| Crystal | System | Functional | Remark | Harmonic vibrational frequency of the guest, 3rd highest, sheet atoms fixed, negative = imaginary [1/cm] |
|---|---|---|---|---|
| one Br atom on free-standing monolayer h-BN with a single B vacancy whose 3 rim atoms are replaced by O | at the transition state for passing through | r2SCAN+rVV10 | bonds of the sheet break open; within the noise | -15 |